{"compound": "Ga4Al3P3As4", "space_group": "No. 8", "system": "neutral point defect H_i, supercell size: 28 atoms", "method": "LDA", "remark": "doubtful", "total magnetic moment per cell [μ_B]": 0.001, "largest local magnetic moment (spin contribution) [μ_B]": 0.000}
{"compound": "Ti2IrCo", "space_group": "No. 166", "system": "point defect Rh_Co, 1-in-8 replacement", "method": "PBEsol", "mean density of states in a window of roughly ±0.4 eV centred on E_F [states/eV per atom]": 0.887, "spin polarisation in the vicinity of the Fermi level [%]": -0.74, "total magnetic moment per cell [μ_B]": 1.096, "largest local magnetic moment (spin contribution) [μ_B]": 1.231}
{"compound": "PtAu2Zn", "space_group": "P4/mmm", "method": "SCAN+rVV10", "mean density of states in a window of roughly ±0.4 eV centred on E_F [states/eV per atom]": 0.190}
{"compound": "In6P3As2Sb", "space_group": "No. 6", "system": "neutral point defect Va_P (site 3 of 3), supercell size: 24 atoms", "method": "r2SCAN", "remark": "doubtful: the moment doesn't fit the electron count, so bands are partly filled on this k-mesh", "calculated occupied-unoccupied gap [eV]": 0.000}
{"compound": "V7Pt", "space_group": "Im-3m", "system": "Pd substituting for Pt, 1 in 4", "method": "BEEF-vdW", "remark": "doubtful: it includes the strain energy of another functional's geometry", "energy of substitution [eV]": 1.3}
{"compound": "Rh4PtAl5(1 1 0) slab", "space_group": "No. 123", "system": "thickness t = 6.2 Å", "method": "PBEsol", "workfunction [eV]": 4.9}
{"compound": "RhCu2In", "space_group": "No. 123", "system": "point defect Hg_In, 1-in-8 replacement", "method": "BEEF-vdW", "remark": "doubtful: it includes the strain energy of another functional's geometry", "energy of substitution [eV]": 1.0}
{"compound": "MoPt2", "space_group": "No. 63", "system": "neutral point defect Va_Pt, 36-site supercell, μ_Pt at the Pt-rich limit", "method": "HSE06", "remark": "doubtful: it includes the strain energy of another functional's geometry", "formation energy [eV]": 2.7}